Task: estimate the transition-state theory on rev-vdW-DF2//r²SCAN+rVV10 result for the reaction Hf(NMe2)4 → Hf(NMe2)3* + NMe2* (Hf(NMe2)4 = tetrakis(dimethylamido)hafnium) at a full inhibitor layer of thiophene (bound by thiophene → C4H3S* + ½ H2; 4.7 per nm²), less one molecule per cell, on bare Cu(111) surface (1.48 nm² cell, gas at 10 Pa) (remark: not checked against measurements; a surface atom is drawn up, over an unknown barrier; an unconfirmed saddle; the inhibitors move aside, over an unknown barrier; the product can fall back, so it assumes a further step that takes 1 s; with estimated vibrations).
Answer: common logarithm of the net per-site reaction rate in s⁻¹ at 150 °C, competition from other reactions ignored -33.6, common logarithm of the net per-site reaction rate in s⁻¹ at 250 °C, competition from other reactions ignored -30.7 and common logarithm of the net per-site reaction rate in s⁻¹ at 350 °C, competition from other reactions ignored -28.7

Q: What does HSE06 on r²SCAN+rVV10 geometries give for an isolated slab with 8 metal-atom layers built from bulk P21/c HfO2 in the (-101) orientation (with 1 HF taken up on each face per 35 Å² cell) (remark: not checked against measurements)?
A: The surface energy (mean of both faces, relative to the crystal and free HF at 0 K) is 0.31 J/m2, the energy with respect to the bulk monoclinic (P21/c) phase and isolated HF at 0 K is 84.3 meV per cation and the ΔE per adsorbed HF with respect to the clean film (negative when adsorption is favored) is -2.502 eV.

Task: estimate the r²SCAN on r²SCAN+rVV10 geometries result for a Si atom (bonded to 3 H and N; Si-N 1.74 Å) of intact adsorbed trisilylamine on bare a-InGaZnO4 (coverage 0.86 per nm²) (remark: one small patch, and a learned potential made the glass; at best metastable, as a reacted form is lower).
Answer: net Bader charge of the silicon atom in the ground state 2.70 e, Bader charge of Si with the core hole (hole charge included) 1.99 e and screening electrons gained by the adsorbate with the core hole (Bader count, which overstates charge transfer) 0.22

Q: What does PBE0-D3(BJ)//ωB97X-D3(BJ) give for the electron-induced heterolytic cleavage SeO2Cl2 → SeO2Cl⁺ + Cl⁻ with isomerization of the cation in the gas phase (remark: not checked against measurements)?
A: The Eth (thermochemical, 0 K) is 8.32 eV.

Q: What does r²SCAN+rVV10 give for the etch step (*O)3Si(OH) + H2O(g) → (*O)2Si(OH)2 + *OH (H2O breaking the Si-O back bond) on OH-covered amorphous SiO2 (4.1 nm⁻²) (at a site where one Si atom starts bonded to O at 1.59, O at 1.61, O at 1.64, O at 1.65 Å, 1.45 nm² cell) (remark: one patch of a glass that a learned potential made; one site of one small amorphous model; the surface is metastable, as it has a lower form)?
A: The length of the Si–O bond formed in the reaction, in the product geometry is 1.63 Å and the length of the O–H bond formed in the reaction, in the product geometry is 0.98 Å.

Q: What does r²SCAN+rVV10 give for tricarbonyl(1,3-cyclohexadiene)ruthenium adsorbed on bare RuO2(110) (coverage 0.85 per nm², intact) (remark: this method missed its lab check; partly dissociated, with a bond stretched by over 18%; the slab's magnetism is unchecked; the slab's magnetism is probably much exaggerated)?
A: The ΔE_ads (negative means binding) is -2.24 eV.

Task: estimate the PBEsol on HSE06 geometries result for the Sb-vacancy pair (SbSi–VSi) in c-elemental silicon (charge 0, spin 1/2, about Cs symmetry, nucleus: Si with 3 Si at 2.34 to 2.35 Å and 1 Sb at 2.59 Å, 6.02 Å from the atom with the most spin) (remark: the ground state is unsure; the isotropic part lacks core polarization).
Answer: ²⁹Si isotropic hyperfine coupling constant -11.2 MHz and ²⁹Si dipolar hyperfine coupling T (A∥ = a_iso + 2T) -4.83 MHz

Task: estimate the r2SCAN result for wurtzite Al0.75Sc0.25N with 4.17% In on the cation sublattice (stress-free, one quasi-random Al34Sc12In2N48 cell) (remark: the same calculation in r2SCAN+rVV10 missed its lab check).
Answer: k_t² 13.3 %

Q: What does DD-r²SCAN give for substitutional F (FC) in carbon (C) (Fd-3m) (net spin 1 μB at charge +2 and 0 μB at charge +1) (remark: may be a broken-symmetry spin state; such barriers missed their lab check, and real ones can be far lower)?
A: The Eb,p (classical, CC diagram, q = +1 before capture) is 0.01 eV and the Marcus barrier for hole capture in charge state +1 is 0.00 eV.

Q: What does G0W0 from r²SCAN + r²SCAN relaxation energies give for N-site C (CN) in beta-trisilicon tetranitride (P6_3/m) (on the 2c site with 3 Si neighbours at a mean 1.73 Å) (remark: the host's gap may be too narrow; not converged with the cell's size; not checked against measurements)?
A: The (+1/0) donor level above the valence band is 1.41 eV and the (0/-1) acceptor level above the valence band is 2.85 eV.

Q: What does ωB97M-V//ωB97X-D3(BJ) give for gaseous RuO2I (name: iododioxoruthenium) (remark: not checked against measurements; probably a little low, as the bonds to iodine come out too short)?
A: The vertical EA is 3.36 eV and the vertical detachment energy of the anion is 3.71 eV.

Q: What does ωB97M-V//ωB97X-D3(BJ) give for gaseous AsMe2Ph (name: dimethyl(phenyl)arsine)?
A: The energy of the optimised cation relative to the vertically ionised molecule is -0.86 eV.

Task: estimate the r2SCAN result for an O dangling bond (backed by one Si) with F in place of the O near the interface of SiO2 on Si(001) (4.0 Å into the amorphous SiO2 from interface 1) (remark: one site in one model; not checked against measurements).
Answer: passivation reaction energy (negative if exothermic) exchanging atoms with F2 molecules and O2 molecules (Fermi level at mid-gap of Si) -2.31 eV

Task: estimate the r2SCAN result for AlN (wurtzite), Zn content 16.7% and Si content 16.7% of cation sites ((0001) film at +3% biaxial strain, one quasi-random Al32Zn8Si8N48 cell) (remark: the same calculation in r2SCAN+rVV10 missed its lab check).
Answer: k_t² 9.3 %

Task: estimate the rev-vdW-DF2 on r²SCAN+rVV10 geometries result for the reaction As-As + H2O → As-OH + H-As of one molecule with one As-As bond in amorphous phase of As2Se3 (at one 2.52 Å bond picked for a low transition state, with the attacked As bonded to 2 Se and 1 As, and the leaving As to 2 Se and 1 As at angles of 86° and 96° to the bond) (remark: not checked against measurements; a learned potential made the glass; includes a lasting rearrangement of the glass).
Answer: energy of the unreacted molecule adjacent to the bond vs. the isolated molecule and guest-free glass 0.36 eV

Task: estimate the TASK result for defect complex of an oxygen vacancy and an added hydrogen atom near the a-HfO2/a-InGaZn4O7 heterointerface (2.7 Å into the amorphous InGaZn4O7 from interface 1) (remark: one site in one model; the glass itself may hold the carrier; the passivant doesn't stay bonded at the defect; includes a wider rearrangement of the stack; the same calculation in HSE06 missed its lab check).
Answer: (+3/+1) charge transition level above the a-InGaZn4O7 VBM 1.92 eV